Our DFT code (r²SCAN) run on 4H-SiC, doped with 10^17.5 cm⁻³ Al and 10^17.2 cm⁻³ Sn, grown at 1700 °C with anion share 0.5 and 10^−1 bar of hydrogen (remark: hydrogen from H2 or its compound with the anion, whichever gives it the lower chemical potential) finished: log₁₀ of the valence-band hole concentration in cm⁻³ = 17.09, log10 of the compensating charge concentration in cm⁻³ = 12.39, log₁₀(solubility/cm⁻³) = 20.10, solute supersaturation Δμ = 0.614 eV
DFT (r2SCAN) run on Ca3NdNi4 (Pm) (remark: 4f moments left out) finished: magnetic moment = 0.00 μB/atom
Our DFT code (PBEsol) run on Si: silicon with 2 P added and 1 Si removed, structure d5fa45 finished: net change in energy since the start = 0.19 eV
HSE (33% exact exchange) defect energies in mass action run on SnSe grown at 480 °C (anion share 1) with Na at a doping level of 10^17.5 cm⁻³ finished: log₁₀ of the valence-band hole concentration in cm⁻³ = 18.94, log10 of the compensating charge concentration in cm⁻³ = 13.87, solute supersaturation Δμ = -0.385 eV
DFT (PBEsol) run on LiTi2Ru3Si3 (Amm2) finished: magnetic moment = 0.00 μB/atom
DFT (r2SCAN) run on cubic VFeSb finished: ρ_calc = 7.56 g/cc, energy relative to competing phases = 58 meV per atom, cohesive energy per atom = 4.09 eV atom⁻¹, DOS at E_F = 0.22 per eV per atom
DFT (r2SCAN) run on TbCoGe2 (Cmcm) finished: volume per atom = 17.5 Å^3/atom
DFT (r2SCAN) run on ThCr2Si2-type SmNi2As2 finished: volume per atom = 16.3 Å^3/atom
VASP (PBEsol with hybrid band edges) run on CuScO2:Ca (N_Ca = 10^20.4 cm⁻³, T_growth = 950 °C, anion share = 0.6, Cu share = 1) (remark: in holes, at the solubility limit) finished: log10 doping limit (cm⁻³) = 18.39
DFT (PBEsol) run on Pd6As2Te (P-62m) finished: ρ_calc = 10.61 g/cc, DOS at E_F = 0.63 per eV per atom
DFT (r2SCAN) run on LaAcAl4 (P6/mmm) finished: volume per atom = 26.9 Å^3/atom
HSE (33% exact exchange) defect energies in mass action run on GaSb–12% AlSb solid solution with 10^19.8 cm⁻³ Zn doping, grown at 700 °C (anion share 1) finished: log₁₀ of the valence-band hole concentration in cm⁻³ = 19.79, log₁₀(solubility/cm⁻³) = 20.68, solute supersaturation Δμ = -0.406 eV